DFT results

GaAlN2 (P-6m2) by LDA → volume 10.2 Å³/atom